EtSH adsorbed on Ru(0001), with a full layer of H in fcc hollows, coverage 0.99 per nm², intact; r²SCAN+rVV10; shortest bond from adsorbate S to surface Ru 3.18 Å
PhSH adsorbed on bare RuO2(110), coverage 0.85 per nm², intact; vdW-DF2 (remark: at best metastable, as a reacted form is lower in r2SCAN+rVV10); shortest bond from adsorbate S to surface Ru 2.56 Å